Computed values

| crystal | system | method | remark | result |
|---|---|---|---|---|
| I-covered NiAl(110) at a coverage of 13.0 I atoms/nm², starting from the clean surface | reaction I(g) → I(surface), cell area 0.92 nm² | RPBE//r²SCAN+rVV10 | r2SCAN+rVV10 missed its lab check; a rebuilt layer, which a real surface needn't reach | mean reaction energy between zero coverage and this coverage -1.32 eV |
| Br-covered TiN(100) at a coverage of 16.8 Br atoms/nm², starting from the clean surface | reaction HBr(g) → Br(surface) + 1/2 H2(g), cell area 0.71 nm² | rev-vdW-DF2//r²SCAN+rVV10 | not checked against measurements; a rebuilt layer, which a real surface needn't reach; the slab may be too thin | mean reaction energy between zero coverage and this coverage -0.51 eV |
| initially bare Al(100), after adsorbing 18.9 H per nm² | reaction 1/2 H2(g) → H(surface), 1.27 nm² cell | rev-vdW-DF2//r²SCAN+rVV10 | r2SCAN+rVV10 missed its lab check | mean reaction energy between zero coverage and this coverage 0.03 eV; mean energy change of the reaction on going from 12.6 nm⁻² to this coverage 0.06 eV |
| H-covered InP(110) at a coverage of 8.2 H atoms/nm², starting from the clean surface | reaction H(g) → H(surface), cell area 1.47 nm² | HSE06//r²SCAN+rVV10 | r2SCAN+rVV10 missed its lab check on metals | mean reaction energy between zero coverage and this coverage -2.50 eV |
| initially clean Si(100)-p(2×2) with buckled dimers after adsorption of 3.4 Cl atoms per nm² | reaction 1/2 Cl2(g) → Cl(surface), cell area 1.18 nm² | r²SCAN+rVV10 | this method missed its lab check on metals | mean reaction energy between zero coverage and this coverage -2.83 eV; mean energy change of the reaction on going from 1.7 nm⁻² to this coverage -2.83 eV |
| initially bare monoclinic HfO2(-111), after replacing 5.3 O per nm² by 2 F each | reaction O(surface) + F2(g) → 2 F(surface) + 1/2 O2(g), 1.31 nm² cell | r²SCAN+rVV10 | not checked against measurements | mean reaction energy between zero coverage and this coverage -5.21 eV |
| rearranged form of amorphous SiO2 with OH, after adsorbing 1.4 HCl per nm² | reaction HCl(g) → HCl(surface, split or whole), 1.45 nm² cell | HSE06//r²SCAN+rVV10 | not checked against measurements; a rebuilt layer, which a real surface needn't reach; one patch of a glass that a learned potential made | mean reaction energy between zero coverage and this coverage -0.49 eV; mean energy change of the reaction on going from 0.7 nm⁻² to this coverage -0.63 eV |
| I/Cu(111) with 1.5 I atoms nm⁻² adsorbed on the originally clean surface | reaction 1/2 I2(g) → I(surface), cell area 0.66 nm² | r²SCAN+rVV10 | this method missed its lab check | mean reaction energy between zero coverage and this coverage -2.05 eV |
| initially bare α-Al2O3(0001), after replacing 0.7 O per nm² by 2 Cl each | reaction O(surface) + 2 HCl(g) → 2 Cl(surface) + H2O(g), 1.37 nm² cell | RPA@PBEsol//r²SCAN+rVV10 | not checked against measurements | mean reaction energy between zero coverage and this coverage -1.54 eV |
| initially bare Pt(111), after adsorbing 7.5 Br per nm² | reaction 1/2 Br2(g) → Br(surface), 0.80 nm² cell | r²SCAN+rVV10 | this method missed its lab check; a rebuilt layer, which a real surface needn't reach; r2SCAN+rVV10's magnetism here may be an artefact | mean reaction energy between zero coverage and this coverage -1.45 eV; mean energy change of the reaction on going from 5.0 nm⁻² to this coverage -1.09 eV |
| MoS₂ monolayer with F on 11.5 S sites per nm² | reaction S(surface) + HF(g) + 1/2 H2(g) → F(surface) + H2S(g), cell area 1.40 nm² | RPBE//r²SCAN+rVV10 | not checked against measurements | mean reaction energy between zero coverage and this coverage 1.36 eV; mean energy change of the reaction on going from 8.6 nm⁻² to this coverage 1.38 eV |
| clean (101̄0) surface of GaN following HCl adsorption to a coverage of 6.1 molecules/nm² | reaction HCl(g) → HCl(surface, split or whole), cell area 0.99 nm² | rev-vdW-DF2//r²SCAN+rVV10 | not checked against measurements | mean reaction energy between zero coverage and this coverage -2.76 eV; mean energy change of the reaction on going from 4.1 nm⁻² to this coverage -2.32 eV |